| formula | case | functional | remark | result |
|---|---|---|---|---|
| F-covered AlN(0001) (3 F per 4 topmost Al) | surface Al atom (bonded to 3 N, and to C of the adsorbate; 1.6 Å below the adsorbate-free surface's top heavy atom) beside reacted GaMe3 (split into C2H6Ga (on Al and F) and CH3 (on Al)), coverage 1.00 per nm² | r2SCAN ΔSCF on r2SCAN+rVV10 geometries | its lab check passed, but had no case like this; the slab has an unscreened polarization field; the slab's own field lowers the top's lines by roughly 0.55 eV against the substrate's; other products may be lower | Al 2p3/2 binding energy shift relative to the substrate peak -0.92 eV; Al 2p3/2 initial-state shift vs. the substrate line -1.06 eV |
| pristine α-Al$_2$O$_3$(0001) | surface Al atom (bonded to 3 O, and to N of the adsorbate; 0.3 Å above the adsorbate-free surface's top heavy atom) beside intact adsorbed MeNH2, coverage 0.73 per nm² | HSE06 ΔSCF on r2SCAN+rVV10 geometries | - | Al 2p3/2 binding energy shift relative to the substrate peak -0.35 eV |